Calculated properties

Within HSE06 + Boltzmann transport with a constant relaxation time, Sc3SnC (Pm-3m) (r2SCAN structure) (remark: the same calculation in r2SCAN missed its lab check on Hall coefficients for a constant mean free path) is found to have a low-field ordinary Hall constant at 295 K (positive if hole-like) of -4.03 ×10⁻¹⁰ m³/C.
Within r²SCAN + SOC + Boltzmann transport with a constant relaxation time, Bi2Zr (Pnnm, #58) (crystal structure from r2SCAN, cell edges c, a, b in order of increasing length) (remark: the same calculation in r2SCAN missed its lab check on Hall coefficients for a constant mean free path; without dispersion, so weakly bound layers or chains may lie too far apart; the mean Hall coefficient's sign depends on the scattering that is assumed; so anisotropic that a polycrystal's value can lie far from the mean) is found to have a weak-field ordinary Hall coefficient at 295 K with the magnetic field along the a axis of -0.633 ×10⁻¹⁰ m³/C, an ordinary R_H at 295 K (H ∥ b, low-field limit, negative if electron-like) of -58.3 ×10⁻¹⁰ m³/C, an initial slope dρ_H/dB of the ordinary Hall resistivity at 295 K for B ∥ c (negative if electron-like) of -75.7 ×10⁻¹⁰ m³/C and a directional mean of the ordinary Hall coefficient for ω_cτ ≪ 1 at 295 K (R_H < 0 for electrons) of -44.9 ×10⁻¹⁰ m³/C.
costibite CoSbS (Pmn21) (r2SCAN structure, axes a < b < c) was studied in PBEsol + Boltzmann transport with a constant relaxation time (remark: the same calculation in r2SCAN missed its lab check on Hall coefficients for a constant mean free path; it has a gap, or nearly one, in some functional, so may be no metal; a component's sign depends on the scattering that is assumed), where its weak-field ordinary Hall coefficient at 295 K with the magnetic field along the a axis equals -19.0 ×10⁻¹⁰ m³/C, its ordinary R_H at 295 K (H ∥ b, low-field limit, negative if electron-like) equals 21.6 ×10⁻¹⁰ m³/C, its initial slope dρ_H/dB of the ordinary Hall resistivity at 295 K for B ∥ c (negative if electron-like) equals -10.1 ×10⁻¹⁰ m³/C and its directional mean of the ordinary Hall coefficient for ω_cτ ≪ 1 at 295 K (R_H < 0 for electrons) equals -2.50 ×10⁻¹⁰ m³/C.
Ti2AlC MAX phase (P63/mmc) (r2SCAN structure) was studied in LAK + Boltzmann transport with a constant mean free path (remark: the same calculation in r2SCAN missed its lab check; so anisotropic that a polycrystal's value can lie far from the mean), where its weak-field ordinary Hall coefficient at 295 K with the magnetic field along the a axis equals -3.09 ×10⁻¹⁰ m³/C, its initial slope dρ_H/dB of the ordinary Hall resistivity at 295 K for B ∥ c (negative if electron-like) equals 2.10 ×10⁻¹⁰ m³/C and its directional mean of the ordinary Hall coefficient for ω_cτ ≪ 1 at 295 K (R_H < 0 for electrons) equals -1.36 ×10⁻¹⁰ m³/C.
TaNiAs (Pnma) (r2SCAN structure, axes b < a < c) was studied in LAK + Boltzmann transport with a constant relaxation time (remark: the same calculation in r2SCAN missed its lab check on Hall coefficients for a constant mean free path; a component's sign depends on the scattering that is assumed), where its weak-field ordinary Hall coefficient at 295 K with the magnetic field along the a axis equals 10.7 ×10⁻¹⁰ m³/C, its ordinary R_H at 295 K (H ∥ b, low-field limit, negative if electron-like) equals 52.4 ×10⁻¹⁰ m³/C, its initial slope dρ_H/dB of the ordinary Hall resistivity at 295 K for B ∥ c (negative if electron-like) equals -0.418 ×10⁻¹⁰ m³/C and its directional mean of the ordinary Hall coefficient for ω_cτ ≪ 1 at 295 K (R_H < 0 for electrons) equals 20.9 ×10⁻¹⁰ m³/C.
Li2PdGa (F-43m) (r2SCAN structure) was studied in r²SCAN + SOC + Boltzmann transport with a constant mean free path (remark: the same calculation in r2SCAN missed its lab check; the mean Hall coefficient's sign depends on the scattering that is assumed), where its low-field ordinary Hall constant at 295 K (positive if hole-like) equals -0.072 ×10⁻¹⁰ m³/C.
LiMgPdSn (F-43m) (r2SCAN structure) was studied in r²SCAN + Boltzmann transport with a constant relaxation time (remark: this method missed its lab check on Hall coefficients for a constant mean free path), where its low-field ordinary Hall constant at 295 K (positive if hole-like) equals 2.05 ×10⁻¹⁰ m³/C.
Within PBEsol + Boltzmann transport with a constant relaxation time, Be12Nb (I4/mmm, #139) (cell and coordinates from the r²SCAN meta-GGA) (remark: the same calculation in r2SCAN missed its lab check on Hall coefficients for a constant mean free path) is found to have a weak-field ordinary Hall coefficient at 295 K with the magnetic field along the a axis of 4.37 ×10⁻¹⁰ m³/C, an initial slope dρ_H/dB of the ordinary Hall resistivity at 295 K for B ∥ c (negative if electron-like) of 8.74 ×10⁻¹⁰ m³/C and a directional mean of the ordinary Hall coefficient for ω_cτ ≪ 1 at 295 K (R_H < 0 for electrons) of 5.83 ×10⁻¹⁰ m³/C.